First-principles data

[transition-state theory on optB88-vdW//r2SCAN+rVV10 (no better than guessing on published processes)] clean TiN(100) vs. amorphous Si₃N₄ (4.3 NH₂/nm², 4.3 NH/nm²), initial uptake of bis(cyclopentadienyl)ruthenium after the inhibitor ethanol (100 Pa; a layer with a one-molecule gap in each cell wherever it stays), 10 Pa precursor partial pressure (remark: r2SCAN+rVV10 missed its lab check on sticking probabilities; first steps on ideal surfaces, not a film's selectivity; one patch of a glass that a learned potential made; the limits are for a further step that takes 1 s or no time; the slab has a lower form; this approach missed its lab check on selectivity; uptake on Si3N4 is rough; uptake on TiN(100) may be too low): lower bound of log10 of the TiN(100)-to-Si₃N₄ uptake-rate ratio at 150 °C = -13.0, lower bound of log10 of the TiN(100)-to-Si₃N₄ uptake-rate ratio at 250 °C = -12.7, lower bound of log10 of the TiN(100)-to-Si₃N₄ uptake-rate ratio at 350 °C = -12.5, upper limit of the base-10 logarithm of the uptake rate on TiN(100) relative to Si₃N₄ at 150 °C = -1.5, upper limit of the base-10 logarithm of the uptake rate on TiN(100) relative to Si₃N₄ at 250 °C = -1.0, upper limit of the base-10 logarithm of the uptake rate on TiN(100) relative to Si₃N₄ at 350 °C = -0.7